Simulation summary

r²SCAN predicts that a neutral O vacancy in CaAg2O4 [I41/a] (O-rich) has a defect formation energy of 1.6 eV.

r²SCAN gives the (100) facet of monoclinic Ag$_2$MgSn$_3$Se$_4$S$_4$ [C2/m] (remark: may be polar) a surface energy of 0.4 J/m².

HSE predicts that double perovskite La$_2$MgTiO$_6$ has a calculated band gap of 4.9 eV.

r²SCAN+D3 predicts that the (010) facet of orthorhombic NaAgF$_4$ [Cmc2$_1$] (remark: the crystal distorts in a learned potential) has a semilocal ionisation energy of 9.07 eV and a semilocal electron affinity of 7.04 eV.

r²SCAN predicts that tetragonal CsN3 [I4/mcm] has a calculated least direct gap of 4.65 eV.

r²SCAN gives tetragonal Y$_3$Pd$_2$ [P4/mbm] a volume of 24 Å³ per atom.

r²SCAN+rVV10 predicts that tetragonal Rb$_{11}$SbTe$_4$ [I4/m] has an energy of formation of -1.0 eV per atom.

r²SCAN predicts that monoclinic CaTeO$_4$ [P2/c] has an energy of formation of -1.9 eV per atom.

r²SCAN+U predicts that BeV2O6 [P-1] has an energy of formation of -2.4 eV per atom.

RPBE predicts that the (12-31) facet of hexagonal Mg$_2$Fe$_3$Ni$_9$P$_7$ [P-6] has an adsorption energy of C by RPBE of 2.13 eV, an adsorption energy of O by RPBE of -0.34 eV and an adsorption energy of C less that of O by RPBE of 2.47 eV.

r²SCAN predicts that monoclinic MgTi$_{36}$InSi$_{16}$N$_{18}$ [Pm] has a shear modulus of 122 GPa and a Young's modulus of 301 GPa.

the study of a defect in DD-RSH-CAM (with r²SCAN+rVV10's lattice and size correction) predicts that H$_{i}$ in orthorhombic MgInO(PO$_4$) [Pnnm] has an interstitial hydrogen's donor level below the conduction-band bottom, by DD-RSH-CAM of 1.43 eV, a defect's acceptor level by DD-RSH-CAM, above the valence-band top of 5.58 eV, a defect's deepest level by DD-RSH-CAM, from the nearer band edge of 1.43 eV and a formation energy of interstitial H⁺ at the valence-band top, from H2 gas, by DD-RSH-CAM of -4.39 eV.